Formula & Space group & Method & Remark & Formation energy [eV per atom] \\
\hline
TaW₃ & #65 & vdW-DF-C09 & doubtful: it includes the strain energy of another functional's geometry & -0.06 \\